Calculated properties

| Crystal | Case | Method | Remark | Result |
|---|---|---|---|---|
| single hydrogen atom substituted into the rhodium lattice 2.2 Å beneath the (111) face | H sits at the side of the vacancy, whose formation is included | r2SCAN+rVV10 on rescaled rev-vdW-DF2 geometries | the same calculation in rev-vdW-DF2 missed its lab check on pure metals; the slab may have a lower magnetic state | substitution energy (H taken from gaseous ½ H2, Rh returned to solid Rh) 1.37 eV; segregation energy E_seg with respect to the same type of site at a depth of 4.3 Å (negative if this site is favoured) -0.54 eV |
| single aluminum atom substituted into the copper lattice 1.8 Å beneath the (100) face | - | BEEF-vdW on rescaled rev-vdW-DF2 geometries | the same calculation in rev-vdW-DF2 missed its lab check on pure metals | substitutional energy of Al at the Cu site (μ_Al and μ_Cu from the pure solids) -0.60 eV; segregation energy E_seg with respect to the same type of site at a depth of 5.4 Å (negative if this site is favoured) 0.09 eV |